- Ni₂InO₄ (I4₁/amd, No. 141), H replacing O (HO), 1 in 16: r2SCAN-L (remark: doubtful: it includes the strain energy of another functional's geometry) substitution energy 2.64 eV
- WC-type HfS, (112̄0) facet, 6.7 Å film: LDA (remark: doubtful) work function 3.90 eV
- Hf₂ZrAuN (P4/mmm, No. 123): HSE06 volume 17.1 Å³ per atom
- CaY₂As₂ (P4/mbm, No. 127): r2SCAN density of states within about 0.2 eV of the Fermi level 0.220 states/eV per atom